{"compound": "polar orthorhombic (Pca21) Hf0.5Zr0.5O2 with Al on 6.25% of the cation sites and compensating vacancies on 1.56% of the O sites", "system": "(001) film at 0% biaxial strain, one quasi-random Hf15Zr15Al2O63 cell, uniform polarization reversal with oxygen crossing the cation planes, through Pbcm", "method": "HSE06 on r2SCAN+rVV10 geometries", "remark": "not checked against measurements", "switching barrier Eb [meV per formula unit]": 175.5}
{"compound": "4H-silicon carbide", "space_group": "P63mc, #186", "system": "Ir at an interstitial site (Ir_i), μ_tot(q = +3) = 0 μB, μ_tot(q = +2) = 1 μB", "method": "DD-r2SCAN", "remark": "one charge is never the lowest (negative U)", "generalized coordinate change ΔQ, charge states +3/+2 [amu^½ Å]": 1.28, "largest atomic displacement between the +3 and +2 charge states [Å]": 0.12}
{"compound": "the gas-phase dissociative ionization e⁻ + C2H5I → CH2ICH2 + H⁺ + 2 e⁻", "system": "parent molecule: iodoethane", "method": "r2SCAN-D4//ωB97X-D3(BJ)", "thermochemical threshold at 0 K [eV]": 17.41}
{"compound": "Ab Bc-stacked BN bilayer at 0° twist", "system": "anion sites in capitals, lowest plane first, at a biaxial strain of +2%", "method": "rev-vdW-DF2 with spin-orbit coupling", "remark": "not checked against measurements", "vacuum-aligned VBM at K (upper-side vacuum) [eV]": -5.964, "contribution of layer 1 from the bottom to the valence band maximum [%]": 100, "contribution of layer 2 from the bottom to the valence band maximum [%]": 0.00, "conduction band minimum at M relative to the top vacuum level [eV]": -1.632, "share of the CBM partial charge density in layer 1 from the bottom [%]": 35, "share of the CBM partial charge density in layer 2 from the bottom [%]": 65}
{"compound": "an isolated pair of neutral Co and Ta atoms", "system": "lowest electronic state found, spin-unrestricted", "method": "scalar-relativistic MP2", "remark": "less sure, as one determinant describes the pair poorly; unlike r2SCAN's", "Nα − Nβ at R = 1.8 Å": 0.00, "Nα − Nβ at R = 2 Å": 4}
{"compound": "amorphous SiO2 with 4.1 OH/nm²", "system": "reaction [C2H3O2]* + Ru(acac)3 → acac* + [C2H3O2]Ru(acac)2 (Ru(acac)3 = tris(acetylacetonato)ruthenium) at a full inhibitor layer of acetic acid (bound by AcOH + OH* → C2H3O2* + H2O; 3.4 per nm²), 1.45 nm² periodic slab model", "method": "optB88-vdW//r2SCAN+rVV10", "remark": "not checked against measurements; one patch of a glass that a learned potential made; the slab has a lower form", "ΔE, separated reactants → adsorbed products [eV]": 0.34, "overall reaction energy, separated reactants to separated products [eV]": 0.61}
{"compound": "cubic indium arsenide", "space_group": "F-43m, #216", "system": "substitutional Ir impurity at the In site (Ir_In)", "method": "HSE06 hybrid DFT", "remark": "spin-orbit coupling matters here, and is left out; a less sure level; less sure for a partly filled d or f shell; a charge may not be stable; this method missed its lab check", "(2+/+) charge transition level above the VBM [eV]": 0.08, "(2+/+) charge transition level below the CBM [eV]": 0.35}
{"compound": "reaction WH2Cl2(g) + e⁻ → WH2Cl⁺(g) + Cl(g) + 2e⁻", "method": "B2GP-PLYP-D3(BJ)//ωB97X-D3(BJ)", "remark": "not checked against measurements", "thermochemical threshold at 0 K [eV]": 12.89}
{"compound": "MoO(OH) adspecies on the Si termination of Mo3Si(110)", "method": "optB88-vdW//rev-vdW-DF2", "remark": "the same calculation in rev-vdW-DF2 missed its lab check", "E_f [reference phases: Mo(s), H2O(g), H2(g)] [eV]": -1.52}
{"compound": "a-Si3N4 surface bearing 4.3 NH2 groups and 4.3 NH groups per nm²", "system": "SiHCl3 adsorbed, 1.16 nm² periodic slab model", "method": "transition-state theory on ωB97M-V//r2SCAN+rVV10", "remark": "not checked against measurements; includes a surface proton's move; one patch of a glass that a learned potential made; the slab has a lower form", "Arrhenius desorption activation energy of the intact molecule at 250 °C [eV]": 0.83, "log10 of the molecular desorption rate constant in s⁻¹ at 150 °C": 8.1, "log10 of the molecular desorption rate constant in s⁻¹ at 250 °C": 10.0, "log10 of the molecular desorption rate constant in s⁻¹ at 350 °C": 11.3, "log10 of the molecular desorption rate constant in s⁻¹ at 450 °C": 12.2}
{"compound": "lanthanum-doped wurtzite AlN (25% of cation sites)", "system": "relaxed lattice parameters and positions (zero stress), one Al36La12N48 SQS, no configurational averaging", "method": "r2SCAN meta-GGA", "remark": "the same calculation in r2SCAN+rVV10 missed its lab check", "high-frequency relative permittivity ε∞ perpendicular to c": 5.55, "electronic contribution-only relative permittivity ε∞,33, 3 ∥ c": 5.59}
{"compound": "titanium disilicide (TiSi2)", "space_group": "Fddd, #70", "system": "freestanding 0.95-nm-diameter nanowire oriented along the [010] direction, axes chosen so that a < b < c, 42-atom Ti14Si28 repeat unit", "method": "r2SCAN meta-GGA", "remark": "partly reconstructed from the ideal cut", "DOS at EF [states/(eV atom)]": 0.500}